Simulation summary

r2SCAN run on Re2Ru5B13 in P3m1 finished: ε_d of occupied Ru states = -4.27 eV